First-principles data

[rSCAN] CuZnSe2 (Pmc2_1): density of states within about 0.2 eV of the Fermi level = 0.641 states/eV per atom
[DFT-PBEsol] WTiO4 (Cmmm), (010)-plane biaxial strain: +3%: density of states within about 0.2 eV of the Fermi level = 0.678 states/eV per atom, energy relative to the unstrained cell = 34.59 meV/atom, mean in-plane stress, positive in tension = 16.30 GPa
[DFT-PBE] Y2NiMnO6 (P-6m2) (remark: doubtful): density of states within about 0.2 eV of the Fermi level = 0.232 states/eV per atom, spin polarisation near the Fermi level = 24.57 %
[DFT-PBEsol] CdHgSbCl (P3m1), at 0.5 GPa: density of states within about 0.2 eV of the Fermi level = 0.231 states/eV per atom
[DFT-PBEsol] CrSSe (P3m1): density of states within about 0.2 eV of the Fermi level = 0.574 states/eV per atom, mean Fermi velocity = 3.332 10⁵ m/s, spin polarisation near the Fermi level = 75.76 %, largest spin moment on one atom = 2.252 μB
[DFT-PBEsol] cubic perovskite PbMoO3: density of states within about 0.2 eV of the Fermi level = 0.403 states/eV per atom
[DFT-r2SCAN] In2NP (R3m): density of states within about 0.2 eV of the Fermi level = 0.100 states/eV per atom
[DFT-PBEsol] CuInO3 (R3m), -2.4% uniaxial strain along [0001], other dimensions held: density of states within about 0.2 eV of the Fermi level = 0.341 states/eV per atom, energy relative to the unstrained cell = 6.164 meV/atom, uniaxial stress, positive in tension = -6.969 GPa
[DFT-r2SCAN] AuAg2In2 (Aea2): density of states within about 0.2 eV of the Fermi level = 0.362 states/eV per atom
[DFT-r2SCAN] PdTeSe (P3m1), (11-20)-plane biaxial strain: -2%: density of states within about 0.2 eV of the Fermi level = 0.455 states/eV per atom
[DFT (LDA)] IrPtS2Te2 (Cm), +0.75% biaxial strain in the (001) plane: density of states within about 0.2 eV of the Fermi level = 0.284 states/eV per atom, energy relative to the unstrained cell = 0.873 meV/atom, mean in-plane stress, positive in tension = 0.879 GPa
[DFT-PBEsol] rock-salt LaSe (Fm-3m): density of states within about 0.2 eV of the Fermi level = 0.586 states/eV per atom, mean Fermi velocity = 6.991 10⁵ m/s